Computed values

cubic Cu (#225), Bi impurity on the (111) surface, referenced to bismuth replacing a surface-layer copper atom in the middle of the terrace, one solute per 7.6 Å of step, on unreconstructed vicinal (332) with terraces of width 11.7 Å and close-packed B steps exposing triangular microfacets | RPBE on rescaled PBEsol geometries (remark: not checked against measurements; sensitive to the k-mesh) | site energy E_site of an impurity substituting for a host Cu atom in the step-edge row: -0.41 eV | E_site (solute replacing top-layer Cu at the step foot): 1.29 eV | E_site (solute adatom attached to the step, μ_Cu = E_bulk per atom): -0.23 eV | energy of the terrace adatom site, with the extra Cu atom at its bulk chemical potential: 0.27 eV
cubic GaAs (gallium arsenide) (#216), Mn_Ga at the (110) APB, after in-plane rigid-body translation from the ideal structure, charge state -1, relative to the same site in the bulk | HSE06 on r²SCAN geometries (VASP) (remark: not checked against measurements; the reference site may not be converged) | E_site at d = 0.9 Å from the fault center (neighbors: 1 Ga, 3 As): 0.521 eV | E_seg (3.0 Å from the fault midplane, coordinated by 4 As): -0.090 eV
cubic GaP (gallium phosphide) (#216), interstitial sodium atom at a (110)-oriented antiphase boundary, boundary laterally shifted from the ideal geometry, q = +1, referenced to the defect's lowest-energy bulk site | r²SCAN (VASP) (remark: not checked against measurements) | E_site at d = 1.0 Å from the fault center (neighbors: 5 Ga, 5 P): -0.030 eV | E_site at d = 1.0 Å from the fault center (neighbors: 3 P, 1 Ga): 0.225 eV | E_site at d = 2.9 Å from the fault center (neighbors: 4 Ga, 6 P): -0.103 eV | E_seg (2.9 Å from the fault midplane, coordinated by 4 P): 0.218 eV | E_site at d = 4.8 Å from the fault center (neighbors: 4 Ga, 6 P): 0.009 eV | E_seg (4.8 Å from the fault midplane, coordinated by 4 P): 0.157 eV
cubic Au (#225), substitutional P on the Au site at the (111) intrinsic stacking fault, relative to the bulk site | PBEsol on rescaled r²SCAN geometries (VASP) (remark: not checked against measurements; a lower structure may be missing) | site energy ΔE in a hexagonal (ABA) stacking environment, 1.2 Å from the central plane of the planar defect: -0.057 eV | E_site at d = 3.6 Å from the fault center (cubic layer): -0.047 eV
cubic Mo (#229), Sb impurity on the (110) surface, non-reconstructed (5 4 1̄) slab, steps ∥ [11̄1], 11.5 Å terraces, 8.1 Å of step per Sb atom, E = 0 for Sb occupying a first-layer Mo lattice site at the terrace center | RPBE on rescaled PBEsol geometries (remark: not checked against measurements) | site energy E_site of an impurity substituting for a host Mo atom in the step-edge row: -0.49 eV | E_site (solute adatom attached to the step, μ_Mo = E_bulk per atom): -0.39 eV | energy of the terrace adatom site, with the extra Mo atom at its bulk chemical potential: 0.11 eV
cubic AlN (aluminum nitride) (#216), interstitial lithium at an intrinsic stacking fault on the (111) plane, +1 charge state, referenced to its preferred bulk site on the energetically favored side of the polar fault | PBEsol on rescaled r²SCAN geometries (VASP) (remark: not checked against measurements; uncertain by about 0.02 eV from the potential step across the fault) | site energy E_site for a position adjacent to 3 N and offset 1.4 Å from the middle of the fault toward the cation-polar face: 0.477 eV | site energy E_site for a position adjacent to 4 N and offset 4.1 Å from the middle of the fault toward the cation-polar face: 0.003 eV
cubic Ag (#225), Hf substituting for Ag at the (111) coherent twin boundary, relative to the bulk site | r²SCAN (VASP) (remark: not checked against measurements) | site energy ΔE in a hexagonal (ABA) stacking environment, 0.0 Å from the central plane of the planar defect: 0.025 eV | E_site at d = 2.4 Å from the fault center (cubic layer): -0.003 eV | E_site at d = 4.8 Å from the fault center (cubic layer): 0.002 eV
hexagonal Si (#194), interstitial Li atom at the I3 (T2) SF on (0001), charge state +1, relative to its most stable bulk site | HSE06 on r²SCAN geometries (VASP) (remark: not checked against measurements) | E_seg (0.0 Å from the fault midplane, coordinated by 6 Si): 0.014 eV